First-principles data

At the HSE06 (relaxed in HSE06) level, interstitial H in amorphous InGaZnO4 of low density (5.53 g/cm³) (168-atom sample no. 5, Fermi level at the conduction band minimum, against ½H2) (remark: a learned potential made the glass; not checked against measurements) shows an E_form (q = +1, most stable site) of -1.24 eV and a formation energy E_f at the most favorable site for charge -1, with the -1 state restricted to the hydride of 0.03 eV.